Computed values

Within PBEsol on HSE06 geometries, N on O's site next to a vacancy of Y in cubic Y2O3 [Ia-3] (charge -3, spin 1/2, on the Y site with 6 O at a mean 2.28 Å, about C1 symmetry, nucleus: Y with 1 N at 2.22 Å and 5 O at 2.27 to 2.36 Å, 2.22 Å from the atom with the most spin) is found to have an integrated spin magnetization in the atom's Voronoi volume of 0.007 electrons.
An Ag_Si center in zinc-blende SiGe (an ordered alloy, charge -1, spin 1, about C3v symmetry, nucleus: Ge with 4 Si at 2.39 to 2.40 Å, 6.12 Å from the atom with the most spin, mean of 3 alike) was studied in HSE06 (remark: the ground state is unsure), where its integrated spin magnetization in the atom's Voronoi volume equals 0.020 electrons, its site-projected net spin of s character (PAW sphere) equals 0.002 electrons, its integrated p spin density inside the atomic PAW sphere equals 0.011 electrons and its d-orbital spin population in the atom's PAW sphere equals 0.001 electrons.
A Hf_Al-Va_Al pair in 2H-AlN (charge -1, spin 1/2, about C1 symmetry, nucleus: Al with 4 N at 1.87 to 1.90 Å, 1.87 Å from the atom with the most spin) was studied in PBEsol on HSE06 geometries, where its integrated spin magnetization in the atom's Voronoi volume equals 0.001 electrons.
Within DD-PBE0 on HSE06 geometries, a La_Hf-Si_Hf pair in zircon-type HfSiO₄ (charge -2, spin 1/2, about C1 symmetry, nucleus: La with 8 O at 2.29 to 2.46 Å, part of the defect, 3.29 Å from the atom with the most spin) is found to have an integrated spin magnetization in the atom's Voronoi volume of 0.001 electrons.